Computed values

At the DFT-PBEsol level, Li2Mo3Ir15 [C2/m] shows a formation energy per atom of -0.23 eV per atom.
At the r²SCAN+rVV10 level, Ba2TiO4 [#63] shows a formation energy per atom of -3.35 eV per atom. Experimentally, Ba2TiO4 (P21/c) has a formation enthalpy of -2243 kJ/mol (298 K).
According to PBE0, wurtzite BP has a formation energy per atom of -0.48 eV per atom. Experiment gives BP (phase not stated) a formation enthalpy of -27.6 kcal/mol (298 K, crystalline, fluorine bomb calorimetry).
According to DFT-PBEsol, Mg2RhPd [#225] has a formation energy per atom of -0.58 eV per atom.
At the r²SCAN+rVV10 level, LiZrNSe [Pmmn] shows a formation energy per atom of -1.72 eV per atom.
According to r²SCAN+rVV10, Li5InO4 [#121] has a formation energy per atom of -1.92 eV per atom.
According to r²SCAN+rVV10, Mg3NbON3 [#8] has a formation energy per atom of -1.67 eV per atom.
At the DFT-r2SCAN level, K4ZrTe3Se [Pnma] shows a formation energy per atom of -1.32 eV per atom.